{"compound": "amorphous In-Ga oxide (In:Ga = 1:5)", "system": "O atom (neighbours Ga at 1.87 Å (which has 5 O), In at 2.04 Å (4 O), In at 2.07 Å (6 O); 2.73 Å from the defect) at interstitial H (charge -1; as H on metal; nearest metals Ga at 1.6 Å, In at 2.0 Å, In at 3.3 Å, Ga at 3.4 Å and Ga at 3.5 Å)", "method": "HSE06 ΔSCF on r2SCAN geometries", "remark": "not checked against measurements; a learned potential made the glass; usually not the lowest form at this charge; without the cell's charged background, about 0.2 eV higher per unit of positive charge", "ΔBE(O 1s) relative to the O mean in the defect-free film [eV]": -0.27}
{"compound": "oxygen vacancy with an added nitrogen atom near the interface of orthorhombic Hf0.5Zr0.5O2(100) deposited on amorphous Al2O3", "system": "0.0 Å into the amorphous Al2O3 from interface 1", "method": "HSE06", "remark": "one site in one model; a lower structure may be missing; not checked against measurements", "passivation energy ΔE_pass relative to gas-phase N2 (negative = exothermic), EF at midgap of orthorhombic Hf0.5Zr0.5O2 [eV]": 1.54, "passivation reaction energy (negative if exothermic) from NH3, releasing 3/2 H2 (Fermi level at mid-gap of orthorhombic Hf0.5Zr0.5O2) [eV]": 2.66}
{"compound": "cubic Ga7AlAs8", "space_group": "F-43m", "system": "Ar at an interstitial site, an ordered alloy", "method": "r2SCAN", "Bader charge of the Ar atom in charge state 0 [e]": -0.19}
{"compound": "yttrium aluminum garnet (Y3Al5O12)", "system": "substitutional Cu impurity at the Y site", "method": "DD-RSH-CAM", "remark": "less sure for a partly filled d or f shell; the host's gap may be too wide; this method missed its lab check", "(0/−1) acceptor level above the valence band [eV]": 2.60, "(0/−1) acceptor level below the conduction band [eV]": 5.47, "(−1/−2) double acceptor level above the valence band [eV]": 5.95, "(−1/−2) double acceptor level below the conduction band [eV]": 2.13}
{"compound": "gas-phase abstraction Ti(N(CH3)2)2Cl2 + SiCl3 → Ti(N(CH3)2)2Cl + SiCl4", "method": "ωB97M-V//ωB97X-D3(BJ)", "Eckart-barrier tunneling enhancement factor at the highest saddle point at 100 °C": 1, "Eckart-barrier tunneling enhancement factor at the highest saddle point at 200 °C": 1, "Eckart-barrier tunneling enhancement factor at the highest saddle point at 300 °C": 1, "Eckart-barrier tunneling enhancement factor at the highest saddle point at 400 °C": 1}
{"compound": "adsorbed AlCl2F on Al-terminated NiAl(100)", "method": "detailed balance with unit sticking on r2SCAN+rVV10//rev-vdW-DF2", "remark": "the same calculation in rev-vdW-DF2 missed its lab check on binding energies", "common logarithm of the desorption rate coefficient k_des in s⁻¹ at 200 °C": -14.1, "common logarithm of the desorption rate coefficient k_des in s⁻¹ at 300 °C": -8.7, "common logarithm of the desorption rate coefficient k_des in s⁻¹ at 400 °C": -5.0}
{"compound": "O-vacancy defect near the interface between Al2O3 and Ge(001)", "system": "6.0 Å into the amorphous Al2O3 from interface 1, the upper (001) face of Ge against Al2O3, at a site bonded to 3 Al", "method": "HSE06", "remark": "one site in one model; one charge is only metastable; includes a wider rearrangement of the stack; not converged with the cell's size; a lower structure may be missing; this method missed its lab check", "ε(+2/0) − E_VBM, a-Al2O3 [eV]": 4.71, "trap level (+2/0) below EC of a-Al2O3 [eV]": 0.73}
{"compound": "reaction Hf(NH3)Cp2Cl2* → HfCp2Cl2* + NH3* on Hf/N-terminated HfN(100)", "method": "RPBE//rev-vdW-DF2", "remark": "only an estimate, as no saddle converged; the top lies below the separated reactants or products", "energy barrier for the surface reaction from the adsorbed initial state [eV]": -0.31}
{"compound": "zinc-blende ZnS", "space_group": "F-43m", "system": "substitutional P impurity at the S site, net spin 1 μB at charge 0 and 0 μB at charge -1", "method": "r2SCAN", "remark": "from an extrapolated curve; such barriers missed their lab check, and real ones can be far lower", "ΔEb for hole capture, q = -1 (classical, from potential energy curves along the configuration coordinate) [eV]": 0.06, "Eb (Marcus), hole capture, q = -1 [eV]": 0.03}
{"compound": "the gas-phase dissociative electron attachment e⁻ + Ni(OH)(hfac) → Ni(hfac)⁻ + OH", "system": "hfac: hexafluoroacetylacetonato", "method": "r2SCAN-D4//ωB97X-D3(BJ)", "remark": "not checked against measurements; the double hybrid and the other functionals disagree; a ground state's spin is unsure", "Eth (thermochemical, 0 K) [eV]": 1.90}
{"compound": "c-BN", "system": "N vacancy complexed with H at an interstitial site, charge +2, C3v symmetry", "method": "HSE06 at r2SCAN's lattice", "remark": "the H fills the vacancy", "length of the H–B bond at the defect center in a supercell of 96 lattice sites with single-k-point sampling [Å]": 1.447}
{"compound": "α-cristobalite SiO2(101) at a hydroxyl coverage of 4.9 nm⁻² (one OH per silanol Si)", "system": "reaction O-TaCl2(OH)2* + H2O → O-TaCl(OH)3* + HCl (co-reactant's ligand exchange; following O-H* + TaCl5 → O-TaCl4* + HCl and then O-TaCl4* + H2O → O-TaCl3(OH)* + HCl and then O-TaCl3(OH)* + H2O → O-TaCl2(OH)2* + HCl; the grafted Ta is bonded to one O and one OH of the surface), 1.63 nm² cell", "method": "r2SCAN+rVV10", "remark": "the saddle may be that of another motion", "ZPE correction to the activation energy relative to the adsorbed state [eV]": -0.14, "ΔE_ZPE of the TS, referenced to infinitely separated reactants [eV]": -0.02}
{"compound": "bare Co(0001)", "system": "surface Co atom (bonded to H and 9 Co; level with the adsorbate-free surface's top heavy atom; one of 4 alike) beside the adsorbed product of the step SiH3* → SiH2* + H* (earlier: SiH4 dissociates at its bond to H), coverage 1.19 per nm²", "method": "r2SCAN ΔSCF on r2SCAN+rVV10 geometries", "remark": "its lab check passed, but had no case like this; the product may have lower forms; about the mean of a spin-split line", "Co 2p3/2 core-level shift with respect to the substrate line [eV]": -0.03, "initial-state contribution to the substrate-referenced cobalt 2p3/2 binding-energy shift [eV]": -0.04, "final-state contribution to the Co 2p3/2 core-level shift relative to the substrate peak [eV]": 0.01}
{"compound": "CaF2", "space_group": "Fm-3m", "system": "O on F's site, charge -1, Td symmetry, local vibrational mode: the only one, 3-fold degenerate", "method": "r2SCAN", "harmonic ¹⁶O → ¹⁸O isotope shift for the defect O atom [cm-1]": -16.9}
{"compound": "a-In-Ga-O (cation ratio In:Ga = 1:2)", "system": "O atom (bonded to 2 In and 1 Ga; to 3 In and 1 Ga without the defect; 3.82 Å from the defect) at interstitial H (charge -1; as H on metal; nearest metals Ga at 1.8 Å, In at 2.0 Å, In at 2.7 Å, Ga at 3.2 Å and In at 3.4 Å)", "method": "LAK on r2SCAN geometries", "remark": "such values missed their lab check; a learned potential made the glass; usually not the lowest form at this charge", "¹⁷O quadrupolar coupling constant C_Q [MHz]": 3.71}
{"compound": "a-InGaZnO (In:Ga:Zn = 1:4:1)", "system": "O atom (bonded to 3 Ga at 1.83 to 2.04 Å), defect-free, quenched sample 5", "method": "LAK on r2SCAN geometries", "remark": "such values missed their lab check; a learned potential made the glass", "¹⁷O quadrupolar coupling constant C_Q [MHz]": 3.97}
{"compound": "HfO2 (Pbcn, SG 60) with aluminum at 12.5% of cation sites, charge neutrality being kept by oxygen vacancies at 3.12% of oxygen sites", "system": "clamped to the polar phase's (001) plane at 0% biaxial strain, in its own lowest orientation, one quasi-random Hf28Al4O62 cell", "method": "r2SCAN+rVV10", "remark": "not checked against measurements; a more distorted form of the stress-free polar phase is lower", "energy relative to the polar o-phase (Pca2_1) film [meV per formula unit]": 35.3}
{"compound": "the aqueous oxidation of the Si-H bond of SiH2(OH)-H by H2O2", "system": "3 further explicit waters, etchant at 1 mol/L, multistep oxidation", "method": "DLPNO-CCSD(T)/CBS//B3LYP-D4 plus ωB97M-V/SMD solvation", "remark": "this method missed its lab check; the change with temperature is unreliable", "log10(k_Eyring/s⁻¹) per bond at 80 °C with 1 mol/L etchant": -6.3}
{"compound": "Sn-substituted ZrO2 with the tetragonal P42/nmc structure and an Sn cation fraction of 6.25%", "system": "clamped to the polar phase's (001) plane at -2% biaxial strain, in its own lowest orientation, one quasi-random Zr30Sn2O64 cell", "method": "r2SCAN", "remark": "not checked against measurements", "theoretical electronic band gap (counting any defect levels) [eV]": 4.6}
{"compound": "bare anatase TiO2 (101) slab", "system": "ligand transfer O* + CF4 → O-CF3* + F*, which hands F to a top Ti atom (originally bonded to 5 O), 1.55 nm² cell", "method": "r2SCAN+rVV10", "transition-state Bader charge of the reacting Ti atom [e]": 2.38, "transition-state Bader charge of the reacting O atom [e]": -1.05, "transition-state Bader charge of the reacting C atom [e]": 2.50, "transition-state Bader charge of the reacting F atom [e]": -0.63}
{"compound": "GaAs", "space_group": "F-43m", "system": "Au on Ga's site at the perfect screw dislocation, Burgers vector 1/2⟨110⟩, line along ⟨110⟩, core structure: glide set, reconstructed with a double period, one defect per 16.0 Å of line", "method": "r2SCAN", "nearest-neighbor distance of Au at the dislocation core, charge state 0 [Å]": 2.50, "Löwdin atomic charge of Au at the dislocation core (defect charge state 0) [e]": 0.68, "distance of the lowest-energy site from the dislocation core centre, charge state 0 [Å]": 2.8, "excess Voronoi volume, in the undecorated dislocation core, of the lowest-energy site for defect charge 0 [%]": 5.6}
{"compound": "elementary step MoF5* → MoF4* + F* on Si-terminated MoSi2(112) (tetragonal phase) at an initial F* coverage of 14.5 nm⁻²", "system": "1.24 nm² cell", "method": "harmonic transition-state theory on optB88-vdW//rev-vdW-DF2", "remark": "the same calculation in rev-vdW-DF2 missed its lab check on clean surfaces' barriers; the layer has a lower arrangement that the search missed; the surface itself rearranges; counts from the reactant's rearranged layer; the top may be too high, as its layer is in a higher form than the reactant's; may include a further rebuilding of the surface; may be too fast, as any rise to the separated fragments isn't counted", "log10 γ (reaction probability per gas-phase collision with the surface, no blocking by the layer, 300 °C)": -12.9}
{"compound": "alpha-Ge", "system": "substitutional S complexed with O at an interstitial site, at the measured lattice, charge +1, spin 1/2, about C1 symmetry, nucleus: Ge with 4 Ge at 2.43 to 2.45 Å, 2.43 Å from the atom with the most spin", "method": "HSE06", "remark": "rough, as it's sensitive to the k-mesh; the isotropic part lacks core polarization", "a_iso(⁷³Ge) [MHz]": -7.90, "anisotropic ⁷³Ge hyperfine coupling constant b (A∥ = a + 2b) [MHz]": -1.52}
{"compound": "amorphous In-Ga-Zn oxide (In:Ga:Zn = 4:1:1)", "system": "Zn atom (bonded to 5 O; 3.63 Å from the defect) at an O vacancy with one H 2.6 Å away (charge -1; as H on metal; the missing O was bonded to 3 In and 1 Zn; the metals nearest to the vacant site are Ga at 1.7 Å, In at 1.7 Å, In at 2.5 Å, In at 2.9 Å and Zn at 3.2 Å)", "method": "r2SCAN", "remark": "not checked against measurements; a learned potential made the glass; metals trap two of the electrons, and in HSE06 such forms are almost never as stable as charge +1; without the cell's charged background, about 0.2 eV higher per unit of positive charge; with the core hole its sign may differ", "initial-state Zn 1s core-level binding energy shift relative to the Zn average in the defect-free film [eV]": -0.08, "Zn 1s BE shift (initial state only, same atom, defective minus pristine) [eV]": 0.01}
{"compound": "O vacancy in the interface region of SiO2 on Si(001), model 3", "system": "0.1 Å into the amorphous SiO2 from interface 1, total charge 0, reaction: Si-Si + NH3 → Si-NH2 + H-Si", "method": "HSE06", "remark": "one path at one site in one model; the bonds that change differ from those named; may include a change elsewhere in the stack; not checked against measurements", "EIS − E(site⁰) − E(NH3, gas) [eV]": 0.49, "ETS − E(site⁰) − E(NH3, gas) [eV]": 2.17, "final-state energy on the reaction path, measured from the unreacted neutral site and isolated NH3 [eV]": 0.15}
{"compound": "(111) face of bare nickel", "system": "ordered monolayer of the phosphonic acid C6H7O3P (R-PO(OH)2 → RPO3* + H2, R = phenyl)", "method": "BEEF-vdW on rev-vdW-DF2 geometries", "remark": "not checked against measurements; a small difference, which magnifies errors", "reaction energy per additional molecule as coverage goes from 3.21 to 3.85 nm⁻² (negative if favourable) [eV]": -1.2, "reaction energy per additional molecule as coverage goes from 3.85 to 4.81 nm⁻² (negative if favourable) [eV]": 0.4}
{"compound": "bare w-ZnO(10-10)", "system": "ordered monolayer of the thiol C6HF5S (R-SH → RS* + H*, R = pentafluorophenyl, H* on a surface anion), 2.98 molecules per nm², 1 per cell", "method": "r2SCAN+rVV10 on rev-vdW-DF2 geometries", "remark": "this kind of calculation missed its lab check; such changes were mostly too negative", "vacuum level shift ΔE_vac on coating, excluding band bending [eV]": 0.30}
{"compound": "NH2 adsorption on fluorinated bixbyite In2O3(111), F coverage 10.1 nm⁻²", "system": "coverage 0.56 per nm², intact", "method": "r2SCAN+rVV10", "remark": "a self-trapped state could be lower; the gap nearly closes, so it's sensitive to the cell and method; one of several forms of this termination; a bond of the surface opens", "adsorption energy contribution from nonlocal vdW correlation [eV]": -0.17, "ZPE change on adsorption [eV]": 0.28, "highest adsorbate harmonic frequency [cm-1]": 3470}
{"compound": "4H-SiC", "space_group": "P63mc", "system": "vanadium (V, which isn't a vacancy) on Si's site next to a vacancy of Si, 4H polytype, charge -2, spin 1/2, on the hexagonal site of Si and the quasi-cubic site of Si, about C1 symmetry, nucleus: V with 4 C at 1.77 to 2.08 Å, part of the defect, 4.38 Å from the atom with the most spin", "method": "HSE06", "remark": "the ground state is unsure", "spin density integrated over the atom's Voronoi cell [electrons]": -0.075, "l = 0 projected spin population in the atom's PAW sphere [electrons]": -0.001, "integrated d spin density inside the atomic PAW sphere [electrons]": -0.074}
{"compound": "bare GaN(10-10) surface", "system": "surface N atom (bonded to 3 Ga, and to Mg of the adsorbate; level with the adsorbate-free surface's top heavy atom) beside intact adsorbed MgCp2, coverage 1.01 per nm²", "method": "r2SCAN on r2SCAN+rVV10 geometries", "remark": "partly dissociated, with a bond stretched by over 18%", "ground-state q_Bader(N) [e]": -1.70, "N Bader charge (core-hole state, incl. hole charge) [e]": -1.39}
{"compound": "Ba+Ta co-substituted HfO2 with the tetragonal P42/nmc structure (cation-site fractions: 3.12% Ba, 6.25% Ta)", "system": "stress-free, one quasi-random Hf29Ta2BaO64 cell", "method": "HSE06", "remark": "not checked against measurements; the tetragonal cell is distorted, and is tetragonal only on average", "min(apc, bpc, cpc) [Å]": 5.104, "median of the three pseudocubic lattice parameters [Å]": 5.105, "maximum pseudocubic lattice parameter [Å]": 5.176}
{"compound": "α-Al2O3", "space_group": "R-3c", "system": "substitutional Ru impurity at the Al site, charge +1, spin 1, about C1 symmetry, nucleus: O with 3 Al at 1.85 to 2.00 Å and 1 Ru at 1.96 Å, 1.96 Å from the atom with the most spin", "method": "HSE06", "¹⁷O Fermi contact term [MHz]": -3.65, "A_dip(¹⁷O) (A∥ = A_iso + 2A_dip) [MHz]": -6.37, "¹⁷O nuclear quadrupole coupling e²Qq/h [MHz]": -3.74, "η": 0.55, "spin density integrated over the atom's Voronoi cell [electrons]": 0.065, "l = 0 projected spin population in the atom's PAW sphere [electrons]": 0.001}